DD-r2SCANH with spin-orbit coupling predicts that perovskite-type RbNbO3 (Amm2) has a calculated band gap of 4.52 eV.

r2SCAN+rVV10 gives Be3P2 (P213) a cell volume per atom of 13.3 Å^3/atom.

an independent-particle absorption spectrum (r2SCAN+U, shifted to HSE06's gap) predicts that VTiO3 (R-3) (gap: HSE06, wavelength: 589, thickness: 30) has a calculated blueshift of the optical absorption onset from the electronic band gap of 0.26 eV, a refractive index at 589 nm of 4.31 and a birefringence at a wavelength of 589 nm of 1.222.

DFT (r2SCAN) predicts that BaMg4Cd2 (P42/mnm) has a median-to-maximum ratio of the plasma frequencies along the three principal axes of 0.85, a planar-surface α_s of 26 %, a light transmittance τ_v of a layer of thickness 10 nm under daylight illumination of 26 %, a −Re(ε)/Im(ε) at a wavelength of 350 nm of 1.68, a reflectance at 350 nm of 71 % and a variation of reflectance R with polarisation at 350 nm of 5 points.

DFT (r2SCAN) gives gallium vanadate (Pa-3) a cell volume per atom of 16.1 Å^3/atom.

DFT (r2SCAN) predicts that hcp rhenium has a density of 21.06 g/cc, a cohesive energy per atom of 7.39 eV/atom and a density of states at the Fermi level of 0.709 per eV per atom. When it is measured, the density is 21 g/cm³ (hex) and the cohesive energy is 185.4 kcal/mol, or 8.04 eV per atom (298 K).

DFT (r2SCAN) predicts that BeLaSi (P63/mmc) has a max. atomic moment of 0.16 μ_B, a spontaneous magnetization of 0.11 T and an absolute spin polarisation at the Fermi level of 30 %.

DFT (r2SCAN) gives Ti4ZnB6 (P-6m2) a density of 4.82 g/cc, an energy relative to competing phases of 47 meV/atom, a cohesive energy per atom of 6.13 eV/atom and a density of states at the Fermi level of 0.21 per eV per atom.

Boltzmann equation in r2SCAN+U predicts that CuLiO2 (C2/m) (temperature: 300) has an average lattice thermal conductivity at 300 K from the Boltzmann transport equation with r2SCAN+U of 16.01 W/mK, a r2SCAN+U phonon thermal conductivity at 300 K in the direction of poorest heat conduction of 5.86 W/mK, a lattice thermal conductivity anisotropy κ_max/κ_min at 300 K (r2SCAN+U) of 5.9, a mean relative phonon linewidth at 300 K (r2SCAN+U) of 3.5 % and a coherence fraction κ_C/κ_L at 300 K (r2SCAN+U, BTE) of 1.95 %.

DFT (r2SCAN) predicts that dirhodium phosphide (Fm-3m) has a compression modulus of 247 GPa.

DFT (r2SCAN) gives MgScB4 (Immm) a net magnetization of 0.00 μ_B/atom.

DFT (r2SCAN) gives Cu4B4TeSe7 (P1) a density of 5.79 g/cc, an energy relative to competing phases of 76 meV/atom and a cohesive energy per atom of 3.91 eV/atom.

r2SCAN+D4 gives GeNb9O9Cl20F (Cm) an energy relative to competing phases of 24 meV/atom.

harmonic phonons (r2SCAN, with PBEsol+U's Born charges) gives MoMn6O12 (R-3) a lowest optical phonon frequency ω_opt(Γ) in r2SCAN (< 0 if imaginary) of -41 1/cm, a r2SCAN maximum zone-center phonon frequency without the nonanalytic correction of 847 1/cm, a softest cell-doubling zone-boundary phonon in r2SCAN (imaginary frequencies given as negative) of -110 1/cm, a largest imaginary phonon frequency (r2SCAN, given as negative, 0 if none) of -110 1/cm and a highest phonon frequency calculated with r2SCAN of 854 1/cm.

DFT (r2SCAN) predicts that Zn4Si10O23F2 (P1) (remark: without LO-TO splitting) has a highest phonon wavenumber at q = 0 (without LO–TO splitting) of 1239 1/cm.

DFT (r2SCAN) gives NbTiMg7O6N3 (P3m1) a variation of reflectance R with polarisation at 555 nm of 27 points.

DFT (r2SCAN) gives Sn4InAg3Ba2 (P-4m2) a cell volume per atom of 27.5 Å^3/atom.

hybrid DFT (HSE06) gives GaGe4As (P3m1) a calculated band gap of 0.90 eV.

DFT (r2SCAN) predicts that Ga5PtCo4 (P4/mmm) has a compression modulus of 187 GPa.

DFT (r2SCAN) gives the (101) surface of Pb2GeTa4O13 (P21) a specific surface energy of 0.88 J/m².

DFT (r2SCAN) gives SrMgIr2O6 (P-31m) a cell volume per atom of 13.8 Å^3/atom.

DFT (r2SCAN) predicts that WTiO4 (P21/m) has an E_form of -2.58 eV/atom.

AMSET without the carriers' screening of phonons (r2SCAN's bands fitted to HSE06's, with spin-orbit coupling) predicts that Te8S (C2) (temperature: 300, bands: hse06, carriers: holes, doping: 19) has a ratio of POP to total scattering rate for holes in the pristine crystal at T = 300 K of 72 %, a Fröhlich scattering rate for holes in the pristine material at 300 K of 16.1 per ps and an AMSET thermopower at 300 K for 10¹⁹ cm⁻³ hole doping of 246 μV K⁻¹.

DFT (r2SCAN) gives the (10-1) surface of AlCrP2O2N4 (P21/m) a specific surface energy of 2.27 J/m².

hybrid DFT (HSE06) predicts that CrGaF6 (P312) (temperature: 300) (remark: without scattering by spins) has a HSE06 BTE lattice thermal conductivity κ_L in the best-conducting direction at 300 K of 18.22 W/mK, a mean phonon thermal conductivity κ_ph at 300 K for isotopically pure material (Boltzmann transport, HSE06) of 13.90 W/mK, a lattice thermal conductivity along the a axis at 300 K from the Boltzmann transport equation with HSE06 of 11.65 W/mK, a HSE06-BTE κ_l ∥ b at 300 K of 11.65 W/mK and a lattice part of the thermal conductivity parallel to c at 300 K (Boltzmann transport theory, HSE06 hybrid DFT) of 18.22 W/mK.

r2SCAN, without spin-orbit coupling gives PbCaS2 (I41/amd) a m_e* of 0.28 mₑ.

DFT (r2SCAN) predicts that PdCa2Si (P21/m) has a density of 3.61 g/cc, an energy relative to competing phases of 51 meV/atom, a cohesive energy per atom of 3.91 eV/atom and a density of states at the Fermi level of 0.28 per eV per atom.

r2SCAN+DMFT at 600 K with no U on the anions gives RuGaY2O6 (P21/c) (double counting: following, bands: r2scan, kelvin: 600, wavelength: 633) (remark: as a metal, which may be false) a calculated paramagnetic bandgap E_g in the dynamical mean-field theory optics calculation of 0.0 eV, a DMFT-calculated reflectivity R at λ = 633 nm of 17 %, an absorption coefficient at a wavelength of 633 nm from dynamical mean-field theory of 0.7 per μm, a ratio of DMFT to DFT optical spectral weight up to 0.5 eV of 5 %, a DMFT solar absorptance of a flat metal surface of 83 % and a light transmittance τ_v (metal film, thickness 10 nm, DMFT) of 90 %.

DFT (r2SCAN) gives Al10Ag3Na4Si4 (I4/mmm) a net magnetization of 0.00 μ_B/atom.

r2SCAN+rVV10 gives Cu2TlS2 (I4/mmm) an E_form of -0.35 eV/atom.

r2SCAN+rVV10 gives HgSbF6 (P-1) an E_form of -2.14 eV/atom.

hybrid DFT (HSE06) gives IrBiSe3 (Pnma) a calculated band gap of 0.95 eV.